First-principles data

| formula | case | theory | remark | result |
|---|---|---|---|---|
| adsorbed Ta(CH3)Cl2 species on the N-terminated (10-11) facet of ε-phase TaN | - | RPBE//rev-vdW-DF2 | the same calculation in rev-vdW-DF2 missed its lab check | energy of formation from Ta(s), CH4(g), HCl(g) and H2(g) -2.52 eV |
| fluorine incorporated in place of oxygen in an amorphous Ga-Zn-O network (Ga-to-Zn ratio of 1 to 1) | 5-site mean, cations around the defect anion: 1 Ga and 1 Zn, EC − EF = 0, ref. ½F2 and ½O2 | HSE06 | a learned potential made the glass; not checked against measurements | E_form, charge state +1 0.11 eV |